First-principles data

Compound, Symmetry, Case, Theory, Remark, Result
cubic RbKNaAs, F-43m, constrained to the RbKNaSb lattice, HSE, -, calculated smallest direct gap 0.598 eV
orthorhombic TaNi₂B₄, Immm, -, GGA-PBEsol, -, elastic Debye temperature 631.2 K
tetragonal CaIr₂SiP, I4mm, -, HISS, -, lowest optical phonon at the zone centre (negative if imaginary) 114.8 cm⁻¹
triclinic ordered AgCd₀.₅Zn₁.₅GaS₄, P1, -, SevenNet-l3i5 (machine-learned potential), -, volume 21.9 Å³/atom
tetragonal Zn₂PbGeP₄, I-4, -, GGA-PBEsol, -, formation energy -0.09 eV/atom
tetragonal InO, I4/mmm, pressurized to 2 GPa, PBEsol on HSE06 bands+SOC, -, electron mobility at 300 K (mean over directions) 728.5 cm²/(V s); electron mobility at 300 K (in the basal plane) 507.6 cm²/(V s); electron mobility at 300 K (along c) 1170 cm²/(V s); hole mobility at 300 K (mean over directions) 83.59 cm²/(V s); hole mobility at 300 K (in the basal plane) 8.590 cm²/(V s); hole mobility at 300 K (along c) 233.6 cm²/(V s)
tetragonal Sn₄Pb, I4/m, -, r²SCAN+rVV10, doubtful, density of states within about 0.2 eV of the Fermi level 0.461 states/eV per atom
tetragonal YScIn₂N₄, I4/mmm, -, r²SCAN, -, electron effective mass 0.08 m_e
tetragonal Ag₂CdGeTe₄, I-42m, constrained to the Ag₂CdSiTe₄ lattice, LDA, -, calculated band gap 0.00 eV
orthorhombic NbReMo₂Se₈, Pmm2, +1.5% isotropic strain within the (010) plane, rVV10, -, "density of states within about 0.4 eV of the Fermi level 0.466 states/eV per atom; energy relative to the unstrained cell 4.933 meV/atom; mean in-plane stress, positive in tension 2.486 GPa"
rhombohedral LaNiCuGa, R3m, -, GGA-PBEsol, -, elastic constant C13 56.60 GPa; elastic constant C33 114.4 GPa; elastic constant C44 24.32 GPa; Drude plasma energy (mean over directions) 4.556 eV; Drude plasma energy (in the basal plane) 5.149 eV; Drude plasma energy (along c) 3.041 eV
Au2SiSb, R3m, -, r²SCAN-L, -, formation energy 0.19 eV/atom